Simulation summary

hybrid DFT (HSE06) gives NiAu4Cu (P4/mmm) a wavenumber of the lowest-lying optical phonon at the Brillouin zone centre (negative if imaginary) of 57.77 cm⁻¹.

rigid-ion Morse (force field) predicts that Mg4SnSiO8 (P3m1) has an atomic volume of 11.7 A^3/atom.

DFT (PBEsol) predicts that MoWO6 (P-1) (remark: doubtful) has a hole effective mass m_h* harmonically averaged over directions of 2.602 mₑ.

hybrid DFT (HSE06) gives γ-CsPbI3 (Pnma) (-0.5% biaxial strain in the (001) plane) a wavenumber of the lowest-lying optical phonon at the Brillouin zone centre (negative if imaginary) of 14.80 cm⁻¹.

hybrid DFT (HSE06) gives TiTa3 (P4/mmm) a mean density of states in a window of roughly ±0.2 eV centred on E_F of 1.279 states/eV per atom and an average electron speed at the Fermi level of 4.816 10⁵ m/s.

DFT (PBEsol) predicts that PdPt5Cu2 (I4/mmm, no. 139) has a formation energy from the elements of -0.10 eV per atom.

SevenNet-0 (machine-learned potential) gives Ba4MgAl (P4/mmm, no. 123) an elastic constant C44 of 2.18 GPa, a Poisson's ratio ν_H in the Hill approximation of 0.357, a longitudinal wave speed c_L in a polycrystal of 2.461 km/s, a speed of sound (shear waves, polycrystal) of 1.159 km/s and a Debye temperature (elastic) of 106.8 K.

DFT (LDA) gives CdGa2PbAs4 (I-42m, no. 121) an atomic volume of 25.2 A^3/atom.

HLE16 gives AgZrPO5 (C2/c, no. 15) (remark: doubtful) a conduction-band effective mass of 1.53 mₑ.

mBEEF predicts that Al3P2As (Imm2) (+1.5% biaxial strain in the (100) plane, other dimensions held) has a strain energy per atom of 5.964 meV per atom and an average in-plane stress (σ_xx + σ_yy)/2 (tensile > 0) of 2.978 GPa.

DFT (r2SCAN) predicts that Ru3As7P5 (P1, no. 1) has a wavenumber of the lowest-lying optical phonon at the Brillouin zone centre (negative if imaginary) of 125.2 cm⁻¹.

DFT (PBEsol) gives Ti3N2 (R3m, no. 160) a wavenumber of the lowest-lying optical phonon at the Brillouin zone centre (negative if imaginary) of 101.6 cm⁻¹.